Task: estimate the HISS+SOC result for a (112̄0) slab of InSnSb in P3m1 (thickness t = 8.6 Å) (remark: doubtful: it includes the strain energy of another functional's geometry).
Answer: γ_surf 0.4 J/m²